- CuClI (P1, No. 1), P1 chemical order, 50% hetero-pairs: TM (remark: doubtful: it includes the strain energy of another functional's geometry) total energy with respect to the P-1 configuration with 54% unlike-atom pairs 12.19 meV/atom